We ran DFT (r2SCAN) on LaCo2Ga9 (P6/mmm) and found that its crystallographic density Dx is 7.27 g/cc, its formation energy with respect to competing phases is 43 meV/atom, its cohesion energy is 3.55 eV/atom and its D(EF) is 0.29 per eV per atom.